Calculated properties

According to LAK on r²SCAN geometries, a Ga atom (bonded to 4 O; 3.61 Å from the defect) at interstitial H (charge -1; as a hydroxyl; nearest metals In at 2.6 Å, In at 2.6 Å, Zn at 2.8 Å, In at 2.9 Å and Zn at 3.1 Å) in amorphous mixed oxide of indium, gallium and zinc in the atomic proportions 2:1:2 (remark: such values missed their lab check; a learned potential made the glass; it may ionize in a larger cell; metals trap two of the electrons, and in HSE06 such forms are almost never as stable as charge +1) has a C_Q (e²qQ/h) of ⁷¹Ga of 29.6 MHz.
At the harmonic transition-state theory on rev-vdW-DF2 level, the reaction Ru(PhEt)(chd)* → Ru(PhEt)* + chd* on Ru(10-15) precovered with 5.9 O per nm² (1.69 nm² cell, PhEt: ethylbenzene, chd: 1,3-cyclohexadiene) (remark: this method missed its lab check on clean surfaces' barriers; the barrier may be far too high, as the path may not begin at the reactant's lowest pose; the layer rearranges into a higher form than its reference, and a lower one may exist; the search may have missed a lower arrangement of the layer; only an estimate, as no saddle converged; may be too fast, as any rise to the separated fragments isn't counted) shows a log10 of the reactive sticking coefficient at 300 °C, neglecting site blocking by the layer of 0.0.
According to rev-vdW-DF2//r²SCAN+rVV10, acetic acid adsorbed on GaN(10-10), with one NH2 on each top Ga and one H on each top N (coverage 1.01 per nm², reacted: split into C2H3O2 (unbound) and H (on N), 1 O-H bond opened) (remark: not checked against measurements; other products may be lower) has a reactive adsorption energy relative to the gas-phase molecule (negative = exothermic) of -1.15 eV.
At the r²SCAN+rVV10//rev-vdW-DF2 level, surface decomposition of AlHF2* to AlHF* + F* on the Al termination of NiAl(100) (remark: this method puts whole depositions too far uphill) shows a reaction energy at infinite separation of the adsorbed species of 0.00 eV.
At the DD-PBE0 on HSE06 geometries level, the Si_La-Va_O associate in hexagonal lanthanum oxide (charge +2, spin 1/2, on the O site with 6 La at a mean 2.73 Å, about Cs symmetry, nucleus: La with 6 O at 2.35 to 2.71 Å, with the most spin) (remark: the isotropic part lacks core polarization) shows an isotropic HFCC for lanthanum-139 of 257 MHz and an axial component T of the ¹³⁹La A-tensor (A∥ = a_iso + 2T) of 32.7 MHz.
According to r2SCAN, interstitial H at the (101) twin boundary in monoclinic HfO2 (most stable site, charge +1, one solute atom per 0.82 nm²) (remark: no finite-size charge correction) has a d_min(H-O) at the H solute of 0.98 Å, a Bader charge of the hydrogen solute of 0.58 e and a Voronoi cell volume of the H solute of 9.1 Å3.
At the r²SCAN-D4/SMD//B3LYP-D4 level, Si-Si scission by F⁻(aq) (Si model cluster: Si(SiH3)F2-SiH3) (1 M etchant, 6 more waters treated explicitly, associative channel) (remark: this method missed its lab check) shows a ΔG‡ at 25 °C (maximum rise in G from the reactants or any prior on- or off-path minimum) of 59.5 kJ/mol and a log10 of the pseudo-first-order Eyring rate constant per bond in s⁻¹ at 25 °C and 1 mol/L etchant of 2.4.
According to optB88-vdW//rev-vdW-DF2, O transfer to the surface (MoO2Br2* → MoOBr2* + O*) on the Si-terminated Mo3Si(110) slab with a preadsorbed Br layer of 7.4 atoms nm⁻² (cell cross-section 1.35 nm^2) (remark: the same calculation in rev-vdW-DF2 missed its lab check on clean surfaces' barriers; the layer rearranges into a higher form than its reference, and a lower one may exist; no saddle, and the path may rise further) has a barrier along the proposed path, relative to the adsorbed reactant of 0.87 eV.
At the HSE06 (partly with r²SCAN force constants) + T-matrix level, C on Si's site in zinc-blende GeSi (F-43m) (ordered model, neutral) (remark: not checked against measurements; the real, disordered material conducts heat much less well) shows a lowest resonance frequency in phonon scattering from the phase shifts, including broad resonances of 4.8 THz.
At the r²SCAN+rVV10 level, the band of the antisymmetric deformation of CH3 bonded to C (mixed with the scissor of CH2 bonded to C and N; 15 modes per cell) at the reacting site after the step Si-H* + Hf(NEt2)4 → Si-Hf(NEt2)3* + HNEt2 on H-saturated Si(100)-2×1 (two H per dimer, one on each Si) (supercell cross-section 1.2 nm²) (remark: the product may have lower forms) shows a harmonic wavenumber of the lowest mode in the band of 1446 cm-1, a highest harmonic normal-mode frequency within the band of 1496 cm-1, a harmonic frequency ω seen with the IR field perpendicular to the surface plane of 1477 cm-1 and a harmonic IR band position for light polarized parallel to the surface of 1467 cm-1.
At the rev-vdW-DF2//r²SCAN+rVV10 level, the etch step *Zr + *OH + HF(g) + H2O(g) → *Zr-F + H2O(g) + H2O(g) (HF turning OH into H2O, with H2O as the proton's relay) on hydroxylated m-ZrO2(-111) (2.3 terminal OH, 2.3 bridging OH, 2.3 H2O per nm²) (supercell cross-section 1.33 nm²) (remark: not checked against measurements; a better way to the gas may need less) shows a combined desorption energy of the two volatile products of 1.69 eV.
According to r2SCAN, the Ni-decorated Σ9 (114)[1-10] symmetric tilt grain boundary in fcc Rh (substitutional at Rh site, 3.26 solute atoms/nm²) has a minimum Ni–Rh separation of 2.50 Å, a min. Ni-Ni interatomic distance, d_min of 2.69 Å, a Bader charge q_B of the Ni impurity of 0.22 e and an expansion normal to the boundary relative to the clean boundary of -0.08 Å.
According to HSE06, an In_Zn center in zinc-blende ZnS (F-43m) (remark: a lower state may be missing; a further charge may be stable; this method missed its lab check) has a maximum stable charge state of 1 e and a lowest thermodynamically stable charge state of -1 e.
At the HSE06 level, substitutional N on the O site near the interface of SiO2 on the polar faces of Al0.25Ga0.75N (interface 2 between Al0.25Ga0.75N (N face, (000-1)) and amorphous SiO2, 5.5 Å into the SiO2, 2 Si nearest neighbours) (remark: one site in one model; this method missed its lab check) shows a (+1/0) charge transition level above the VBM of Al0.25Ga0.75N of 2.49 eV, a thermodynamic transition level (+1/0), energy below the conduction band edge of Al0.25Ga0.75N of 1.23 eV, a trap energy E_T − E_V for the +1/0 transition, with respect to the a-SiO2 valence band of 3.32 eV and a (+1/0) charge transition level below the CBM of amorphous SiO2 of 4.15 eV.
At the PBEsol with a finer k-mesh on r²SCAN+rVV10 geometries level, the Al(111)/Al0.67Sc0.33N(0001)/W(110) capacitor, listed top to bottom, with wurtzite Al0.67Sc0.33N, short-circuited (8 cation planes thick, ordered alloy with zigzag chains of the rarer cation, bcc W and fcc Al strained to fit the film, abrupt single-domain model, at the bottom electrode) (remark: the same calculation in r2SCAN+rVV10 missed its lab check; an electrode reconstructed; includes any change in the interface's bonding) shows a change in electron barrier height on polarisation reversal (pointing away from the electrode minus towards it) of -0.54 eV.
According to HSE06 ΔSCF on r²SCAN+rVV10 geometries, a C atom (bonded to 3 H and C; one of 4 alike) of intact adsorbed Ti(OEt)4 on hydroxylated α-cristobalite SiO2(101) (single silanols, 4.9 OH/nm²) (0.61 nm⁻² coverage) (remark: not checked against measurements) has a core-level C 1s binding-energy shift (relative to C bonded to 3 H and C in gaseous Ti(OEt)4) of -0.37 eV.
At the HSE06 on r²SCAN geometries level, an O atom (bonded to 2 Ga and 1 Zn; 3.99 Å from the defect) at interstitial H (charge +1; as a hydroxyl; nearest metals Ga at 2.3 Å, Zn at 2.6 Å, Zn at 2.6 Å, Ga at 3.0 Å and Zn at 3.3 Å) in amorphous Ga-Zn oxide (Ga:Zn = 2:1) (remark: such values missed their lab check; a learned potential made the glass) shows a ¹⁷O quadrupolar coupling constant C_Q of 2.68 MHz.
At the HSE06 level, interstitial F atom in the vicinity of the a-HfO2/a-InGaZn4O7 interface (depth of 0.4 Å in amorphous InGaZn4O7 from interface 2, 2 Hf neighbor(s) in charge state +1, 1 Hf neighbor(s) in charge state -1) (remark: one site in one model; includes a wider rearrangement of the stack; involves a charge at which the stack's own anions bond to each other; the defect moves or rebonds away from this site; not converged with the cell's size; its depth differs with its charge; this method missed its lab check) shows a defect effective U parameter centered on charge state 0 of -1.61 eV.
According to LAK on r²SCAN+rVV10 geometries, R3m γ-InSe with 2% Ge_In (Ge concentration 3.4×10²⁰ cm⁻³) (bulk vdW solid, neutral dopant array, site coordinated by 3 Se plus 1 In in the upper half of the layer (z), undoped-host lattice parameters from r2SCAN+rVV10, site point group 3m, SOC off) (remark: not checked against measurements; another form is close in energy, and other methods may prefer it) has a v_doped/v_undoped (conduction band velocity, supercell folding corrected, at the filling level for one electron per dopant) of 0.95, a spectral weight of the unfolded conduction band at the level corresponding to one electron per dopant of 95 %, a projection of the conduction band onto Ge atoms at the Fermi energy for one electron per dopant atom of 1.4 % and a percentage contribution of the replaced atom to the undoped conduction band, at the level it would fill to if each dopant gave one electron of 0.9 %.
At the r²SCAN on r²SCAN+rVV10 geometries level, the reaction Sn-O + H2 → Sn-H + H-O of one molecule with one Sn-O bond in non-crystalline SnO2 (one bond chosen for a low-lying TS, d(Sn–O) = 2.05 Å, ∠Sn–O–Sn = 102° and 131° from this bond, 5 O on the attacked Sn, 3 Sn on the leaving O) (remark: barely checked against measurements; a learned potential made the glass; other bonds change too; probably about 0.2 eV too low, to judge by coupled cluster on molecules; the search is unsure in glasses with a metal; reducing the cations instead may be far more favourable; the H passes by way of another atom; the attacked bond doesn't fully break) shows an E_TS (vs. free gas + empty glass) of 0.60 eV and an activation barrier ΔE‡ referenced to the molecule's most stable precursor state at the bond of 0.14 eV.
According to TASK on r²SCAN+rVV10 geometries, a short-circuited bottom SrRuO3(001) (SrO-terminated) / tetragonal P4mm BaTiO3(001) / top Pd(001) capacitor (17 cation planes terminated by TiO2, cubic perovskite SrRuO3 and fcc Pd electrodes strained to the film, abrupt, single domain, P pointing away from the top electrode after spontaneous back-switching from the opposite direction) (remark: not checked against measurements; sensitive to spin; a band edge is near the Fermi level in r2SCAN+rVV10, so carriers may spill into the film) has an out-of-plane electric field in the film (negative when opposite to the polarization) of -1.0 MV/cm.
According to r²SCAN-D4//ωB97X-D3(BJ), the reactant complex of the gas-phase reaction Mo(cyclo[CH2CHCHCHCHCHCH])(CO)2 + Si(CH3)(OSiH3)3 → Mo(cyclo[CH2CHCHCHCHCHCH])(Si(OSiH3)3)(CH3)(CO)2 (singlet; second reactant: a molecular model of a methyl; surface modeled: a low-k organosilicate) (remark: not checked against measurements) has a H_rel (298 K, separated reactants as zero) of -122.5 kJ/mol.
At the CCSD(T)//ωB97X-D3(BJ) level, the gas-phase dissociative electron attachment e⁻ + ScCl3(NHMe2) → ScCl2(NHMe2) + Cl⁻ (remark: not checked against measurements) shows a 0 K thermochemical threshold energy of 2.04 eV.
At the r²SCAN-D4//ωB97X-D3(BJ) level, the product-side complex of the gas-phase protolysis Ta(N(CH3)2)5 + H2O2 = Ta(N(CH3)2)4(OOH) + HN(CH3)2 (2S+1 = 1) (remark: not checked against measurements) shows a H_rel (298 K, separated reactants as zero) of -115.8 kJ/mol.
At the rev-vdW-DF2 level, Ti_5 cluster supported on a WS2 monolayer (lowest-energy structure found, unreacted with the surface) (remark: the same calculation in r2SCAN+rVV10 missed its lab check; the intact adatom is only metastable; rests on an intact structure that is metastable against reacting with the surface) shows an E_b/n relative to isolated adatoms (positive = attractive) of 1.58 eV and a reaction energy for cluster(N) → cluster(N−1) + isolated adatom, all adsorbed of 1.97 eV.
According to r²SCAN with semicore states, a Zn atom (bonded to 4 O at 1.93 to 2.20 Å) in amorphous In-Ga-Zn oxide (In:Ga:Zn = 3:2:1) (defect-free, quenched sample 5) (remark: such values missed their lab check; a learned potential made the glass) has a ⁶⁷Zn NMR quadrupolar coupling parameter C_Q of -27.6 MHz.
According to rev-vdW-DF2, the reaction SiH3CH3* → CH3* + SiH3* on Si-terminated tetragonal MoSi2(112) precovered with 4.0 PF3 per nm² (1.24 nm² cell) (remark: this method missed its lab check on clean surfaces' barriers; the layer has a lower arrangement that the search missed; counts from the reactant's rearranged layer; the top may be too high, as its layer is in a higher form than the reactant's; the search may have missed a lower arrangement of the layer; only an estimate, as no saddle converged) has an E_TS relative to the gas-phase reactant of 1.56 eV.
At the HSE06 level, an Er_Ba center in tetragonal barium titanate (remark: the perfect host is probably unstable at 0 K; the host's gap is unsure; this method missed its lab check; 4f levels left out) shows a charge-state transition level (+/0) referenced to the VBM of 3.34 eV and a charge-state transition level (+/0) under the CBM of 0.01 eV.
According to r²SCAN molecular dynamics, the recoil ejection of AlF(OH) from the surface of rearranged amorphous Al2O3 with OH, then modified by adding 0.9 HF per nm² (16.22 eV center-of-mass recoil of AlF(OH) along the outward normal, with its Al atom 2.05 Å below the highest atom and 2 Al-O bonds to the substrate, cell area 1.11 nm², T = 0 K, one trajectory) (remark: a learned potential made the glass) has a max atomic displacement (slab atoms, at the time of AlF(OH) escape) of 1.29 Å.
At the HSE06 level, a N_O center in bixbyite indium oxide (M_tot = 0 μ_B at q = +1, M_tot = 1 μ_B at q = 0) (remark: one charge is never the lowest (negative U); a lower electronic state was found; one vibration describes it poorly; the host also self-traps holes; such barriers missed their lab check, and real ones can be far lower) shows a classical hole capture barrier at charge 0 from the configuration coordinate diagram of 0.19 eV.
According to HSE06, tetragonal P42/nmc Hf0.5Zr0.5O2 co-doped with La on 6.25% of cation sites and H on 3.12% of anion sites (σ = 0, single SQS configuration, Hf15Zr15La2O62H2) (remark: the same calculation in r2SCAN+rVV10 missed its lab check; the tetragonal cell is distorted, and is tetragonal only on average; linear only in small fields) has a mean static dielectric constant at fixed strain of 51.3, a minimum principal static dielectric constant (clamped, constant strain) of 23.4, an intermediate principal static dielectric constant at constant strain of 54.0 and a maximum principal static dielectric constant, strain-clamped of 76.4.
At the PBEsol level, a Br_i center in wurtzite beryllium oxide (in the most stable geometry along its diffusion pathway) (remark: a rival form or path lies close; not checked against measurements) shows an Ω_rel for q = +1 with E_F at the valence-band maximum of 26.0 Å3 and a relaxation volume (charge state +1, electron reservoir at the CBM) of 33.7 Å3.